DFT results

Crystal & Space group & Case & Theory & Remark & Result \\
\hline
monoclinic hafnium dioxide & P2$_{1}$/c & nearest-neighbor $\mathrm{Al_{Hf}}$–$\mathrm{V_{O}}$ pair, O site, CN = 4 (Hf), d$_{avg}$ = 2.20 Å, M = 0 μB (q = -1), 1 μB (q = -2) & HISS & the pair isn't bound at some charges; such values missed their lab check & vertical photoionisation energy for electron release from charge state -2 1.15 eV \\
adsorbate-free Mo(110) & - & band of the bend of SiH bonded to three Mo (the higher in wavenumber of 2 such; one mode per cell) at the reacting site after the step SiH3(NiPr2) → SiH3* + NiPr2*, in-plane cell area of 1.1 nm² & r²SCAN+rVV10 & such values missed their lab check in r2SCAN+rVV10; the product may have lower forms & harmonic normal-mode frequency 661 cm-1; harmonic wavenumber after deuteration (H → D) 486 cm-1 \\
α-quartz silicon(IV) oxide & P3$_{2}$21 & nearest-neighbor $\mathrm{Ga_{Si}}$–$\mathrm{S_{O}}$ pair, charge 0, spin 1/2, about C1 symmetry, nucleus: O with 2 Si at 1.62 Å, 3.35 Å from the atom with the most spin & r²SCAN on HSE06 geometries & - & ¹⁷O NQCC -5.08 MHz; Voronoi spin population of the atom 0.013 electrons \\
a 5-atom Ru cluster on Si(111), with one CH3 on each top Si atom & - & lowest form found, unreacted with the surface & r²SCAN+rVV10 & this method missed its lab check; may include a change of the surface itself; an atom lies within the surface; the lowest form lies wholly beneath the top layer; the flat form isn't level & energy per metal atom referenced to the bulk phase of the metal 0.70 eV; E$_{bind}$ per atom, free-atom reference (positive = stable) 5.97 eV; fragmentation energy into adsorbed clusters of 3 and 2 atoms 2.84 eV \\
clean monoclinic ZrO$_{2}$(001) & - & ordered monolayer of the amine C6H7N (R-NH2 → RNH2*, R = phenyl), coverage 2.48 molecules nm⁻², 2 per surface cell & r²SCAN+rVV10 on rev-vdW-DF2 geometries & not checked against measurements; the surface may rebuild to a lower form; includes a rearrangement of the surface & energy of reaction per attached molecule starting from the unfunctionalised substrate and the gas (negative if downhill) -1.78 eV \\